{"formula": "gaseous Mo(dmae)2", "case": "name: bis(2-dimethylaminoethoxo)molybdenum", "xc": "G0W0@ωB97X-D3(BJ)//ωB97X-D3(BJ)", "remark": "not checked against measurements; a ground state's spin is unsure", "EB of occupied level 13 (numbered from the HOMO, degenerate levels grouped) [eV]": 11.1, "EB of occupied level 14 (numbered from the HOMO, degenerate levels grouped) [eV]": 12.4, "EB of occupied level 15 (numbered from the HOMO, degenerate levels grouped) [eV]": 12.6, "EB of occupied level 16 (numbered from the HOMO, degenerate levels grouped) [eV]": 12.8, "EB of occupied level 17 (numbered from the HOMO, degenerate levels grouped) [eV]": 12.8, "EB of occupied level 18 (numbered from the HOMO, degenerate levels grouped) [eV]": 13.2}
{"formula": "gaseous PdF(acac)", "case": "name: (acetylacetonato)fluoropalladium", "xc": "G0W0@ωB97X-D3(BJ)//ωB97X-D3(BJ)", "remark": "not checked against measurements", "EB of occupied level 13 (numbered from the HOMO, degenerate levels grouped) [eV]": 14.8, "EB of occupied level 14 (numbered from the HOMO, degenerate levels grouped) [eV]": 14.8, "EB of occupied level 15 (numbered from the HOMO, degenerate levels grouped) [eV]": 15.2, "EB of occupied level 16 (numbered from the HOMO, degenerate levels grouped) [eV]": 15.5, "EB of occupied level 17 (numbered from the HOMO, degenerate levels grouped) [eV]": 15.8, "EB of occupied level 18 (numbered from the HOMO, degenerate levels grouped) [eV]": 16.8}
{"formula": "gaseous TaF5(SMe2)", "case": "name: (dimethyl sulfide)pentafluorotantalum", "xc": "G0W0@ωB97X-D3(BJ)//ωB97X-D3(BJ)", "remark": "not checked against measurements", "EB of occupied level 13 (numbered from the HOMO, degenerate levels grouped) [eV]": 20.9, "EB of occupied level 14 (numbered from the HOMO, degenerate levels grouped) [eV]": 24.0, "EB of occupied level 15 (numbered from the HOMO, degenerate levels grouped) [eV]": 26.4, "EB of occupied level 16 (numbered from the HOMO, degenerate levels grouped) [eV]": 35.6, "EB of occupied level 17 (numbered from the HOMO, degenerate levels grouped) [eV]": 36.5}
{"formula": "gaseous CrO2(OEt)2", "case": "name: diethoxodioxochromium", "xc": "G0W0@ωB97X-D3(BJ)//ωB97X-D3(BJ)", "remark": "not checked against measurements", "EB of occupied level 13 (numbered from the HOMO, degenerate levels grouped) [eV]": 15.1, "EB of occupied level 14 (numbered from the HOMO, degenerate levels grouped) [eV]": 16.3, "EB of occupied level 15 (numbered from the HOMO, degenerate levels grouped) [eV]": 16.3, "EB of occupied level 16 (numbered from the HOMO, degenerate levels grouped) [eV]": 16.7, "EB of occupied level 17 (numbered from the HOMO, degenerate levels grouped) [eV]": 16.8, "EB of occupied level 18 (numbered from the HOMO, degenerate levels grouped) [eV]": 20.7}